Simulation summary

Compound  Symmetry  System  Method  Vacuum work function [eV]
Heusler Ni2MnGe (100) surface  -  terminated by 2 Ni, with MnGe beneath  r2SCAN meta-GGA  4.52
Zr3Cu (001) surface  P4/mmm, tetragonal  Zr-terminated, with Cu beneath  r2SCAN meta-GGA  3.88
Co7Al12  P-1  (001) surface, ending in Al over 2 Al  r2SCAN meta-GGA  4.00
TiTa2AlC2 (0001) surface  P63/mmc, hexagonal  Ta-terminated, with C beneath  r2SCAN meta-GGA  5.01
Ca4Ni4Ge3 (001) surface  Cmcm, orthorhombic  Ca-terminated, with Ni beneath  r2SCAN meta-GGA  2.78
Ba2Ir3O9 (111) surface  I23, cubic  BaO3-terminated, with 3 O beneath  r2SCAN meta-GGA  4.24
Sc2Pt (100) surface  Pnma, orthorhombic  Sc-terminated, with Sc and Pt beneath  r2SCAN meta-GGA  2.96
Cu2ZnSnTe2Se2  C2  (110) surface, ending in half a plane of Te over Zn  r²SCAN+rVV10  5.29